First-principles data

Formula, System, Method, Remark, Result
amorphous In-Zn oxide (In:Zn = 2:1), "In atom (bonded to 6 O; 3.69 Å from the defect) at interstitial H (charge -1; as H on metal; nearest metals Zn at 1.7 Å, In at 1.9 Å, Zn at 2.8 Å, Zn at 3.0 Å and Zn at 3.4 Å)", HSE06 on r²SCAN geometries, "such values missed their lab check, which had only other elements; a learned potential made the glass; usually not the lowest form at this charge; includes a lasting rearrangement of the glass", quadrupole coupling C_Q of ¹¹⁵In 188 MHz
amorphous In-Ga oxide (In:Ga = 2:1), "In atom (bonded to 6 O at 2.05 to 2.52 Å), defect-free, quenched sample 8", DFT-r2SCAN, "such values missed their lab check, which had only other elements; a learned potential made the glass", quadrupole coupling C_Q of ¹¹⁵In 340 MHz; field-gradient asymmetry η 0.38
amorphous In-Ga mixed oxide with a molar In-to-Ga ratio of 3:1, "In atom (bonded to 6 O at 2.11 to 2.27 Å), undefected host, quenched structure no. 5", HSE06 on r²SCAN geometries, "such values missed their lab check, which had only other elements; a learned potential made the glass", quadrupole coupling C_Q of ¹¹⁵In 160 MHz
amorphous In-Zn oxide (In:Zn = 5:1), "In atom (bonded to 5 O; 3.75 Å from the defect) at interstitial H (charge -1; as a hydroxyl; nearest metals In at 2.5 Å, In at 2.6 Å, In at 2.6 Å, In at 2.8 Å and In at 2.9 Å)", DFT-r2SCAN, "such values missed their lab check, which had only other elements; a learned potential made the glass; it may ionize in a larger cell; metals trap two of the electrons, and in HSE06 such forms are almost never as stable as charge +1", quadrupole coupling C_Q of ¹¹⁵In -234 MHz; field-gradient asymmetry η 0.84
amorphous indium gallium zinc oxide with an atomic ratio of In:Ga:Zn = 2:3:1, "In atom (bonded to 6 O; 2.62 Å from the defect) at interstitial H (charge +1; as a hydroxyl; nearest metals Ga at 2.3 Å, Ga at 2.6 Å, In at 2.6 Å, In at 3.0 Å and Ga at 3.0 Å)", DFT-r2SCAN, "such values missed their lab check, which had only other elements; a learned potential made the glass", quadrupole coupling C_Q of ¹¹⁵In -332 MHz; field-gradient asymmetry η 0.43
amorphous In-Ga mixed oxide with a molar In-to-Ga ratio of 1:2, "In atom (bonded to 7 O at 2.16 to 2.32 Å), undefected host, quenched structure no. 6", HSE06 on r²SCAN geometries, "such values missed their lab check, which had only other elements; a learned potential made the glass", quadrupole coupling C_Q of ¹¹⁵In -72 MHz